When Na8Si7O18 (R-3m) is calculated with r2SCAN meta-GGA (remark: has imaginary modes; without LO-TO splitting), the maximum zone-center phonon frequency (no LO-TO splitting) is 1122 1/cm.
When Bi5Ir2O12 (C2/m) is calculated with r2SCAN meta-GGA (remark: has imaginary modes; without LO-TO splitting), the maximum zone-center phonon frequency (no LO-TO splitting) is 623 1/cm.
When Ba2Nb2O7 (Cmc21) is calculated with r2SCAN meta-GGA (remark: without LO-TO splitting), the maximum zone-center phonon frequency (no LO-TO splitting) is 862 1/cm.
We ran r2SCAN meta-GGA on TiCuGe (Pnma) (remark: without LO-TO splitting) and found that its maximum zone-center phonon frequency (no LO-TO splitting) is 288 1/cm.
When Zn4MnTe4Se (I-4) is calculated with r2SCAN+rVV10 (remark: without LO-TO splitting), the maximum zone-center phonon frequency (no LO-TO splitting) is 207 1/cm.
When BiScO4 (Cmmm) is calculated with r2SCAN meta-GGA (remark: without LO-TO splitting), the maximum zone-center phonon frequency (no LO-TO splitting) is 690 1/cm.
When Ba6Y2Ti4O17 (P63/mmc) is calculated with r2SCAN meta-GGA (remark: has imaginary modes; without LO-TO splitting), the maximum zone-center phonon frequency (no LO-TO splitting) is 894 1/cm.
We ran r2SCAN+rVV10 on C4H14Al2N2O10P2 (P21/c) (remark: without LO-TO splitting) and found that its maximum zone-center phonon frequency (no LO-TO splitting) is 3800 1/cm.
When AgAlGe2O6 (C2/c) is calculated with r2SCAN meta-GGA (remark: without LO-TO splitting), the maximum zone-center phonon frequency (no LO-TO splitting) is 990 1/cm.
When Li(O2)4 (R-3m) is calculated with r2SCAN meta-GGA (remark: without LO-TO splitting), the maximum zone-center phonon frequency (no LO-TO splitting) is 1580 1/cm.
We ran r2SCAN meta-GGA on MgB4 (Pnma) (remark: without LO-TO splitting) and found that its maximum zone-center phonon frequency (no LO-TO splitting) is 1130 1/cm.
When SrTiGeO5 (C2/c) is calculated with r2SCAN meta-GGA (remark: has imaginary modes; without LO-TO splitting), the maximum zone-center phonon frequency (no LO-TO splitting) is 867 1/cm.